DFT results

| formula | symmetry | system | functional | remark | result |
|---|---|---|---|---|---|
| Ag4PdCa | F-43m | - | DFT (r2SCAN) | - | a 7.724 Å; mass per unit volume 8.330 g/cm3; average nearest-neighbor distance 2.882 Å |
| AuCa2O2Br | R-3m | biaxially strained by -3% in the (0001) plane | DFT (r2SCAN) | - | computed minimum direct band gap 3.369 eV |
| TaMo2W | P4/mmm | using the WMo2Cr cell parameters | hybrid DFT (HSE06) | - | DOS near E_F (about ±0.2 eV) 0.313 states/eV per atom; mean Fermi velocity ⟨v_F⟩ 9.600 10⁵ m/s |
| Ga2Al2SbAs3 | Pmm2 | biaxially strained by +0.75% in the (001) plane | GFN1-xTB (tight binding) | - | mean atomic volume 24.1 Å3/atom |
| CuNi2Zr | I4/mmm | - | DFT (PBEsol) | - | ⟨ρλ⟩ (orientational average) 13.11 10⁻¹⁶ Ω m²; ρ_0λ within the basal plane 12.87 10⁻¹⁶ Ω m²; c-axis resistivity–mean free path product 13.64 10⁻¹⁶ Ω m²; ν (Hill average) 0.326; longitudinal sound velocity v_l (polycrystalline) 5.572 km/s; transverse acoustic velocity v_T in polycrystalline form 2.830 km/s |
| CsBaCO3F | P-6m2 | on the lattice of CsSrCO3F | r2SCAN+D3(BJ) | - | computed minimum direct band gap 5.019 eV |
| rucklidgeite (PbBi2Te4) | R-3m | - | rVV10 | without LO-TO splitting | highest Γ-point phonon frequency 131 1/cm |
| AgRbS | P6_3/mmc | - | PBEsol+D3(BJ) | - | formation energy per atom -0.80 eV atom⁻¹ |
| BaCa3Se4 | P4/mmm | at 2 GPa | DFT (r2SCAN) | - | relative volume change -3.844 % |
| InYGe2O7 | C2 | - | hybrid DFT (HSE06) | - | computed energy gap 4.76 eV |
| YAg2In4 | P4/mmm | - | PET-MAD-S 1.6 (machine-learned potential) | - | mean atomic volume 23.4 Å3/atom |
| WV3C4 | Amm2 | - | hybrid DFT (HSE06) | - | lowest zone-center optical phonon frequency (negative if imaginary) 108.8 1/cm |
| InSb3P2As2 | Cm | using the InGa3P2As2 cell parameters | hybrid DFT (HSE06) | - | DOS near E_F (about ±0.2 eV) 0.231 states/eV per atom |
| MgPbSn4Se5S | Pm | - | DFT (PBEsol) | doubtful: the cell and its end members may not have kept one structure | ΔH_mix relative to MgPbSn4Se6 (P2/m) and MgPbSn4S6 (P2/m) 1.144 meV per atom |
| CoMnZrGe | F-43m | - | B3PW91 | - | computed minimum direct band gap 1.791 eV |
| MoTlLiF6 | P312 | - | DFT (PBEsol) | - | mean atomic volume 16.5 Å3/atom |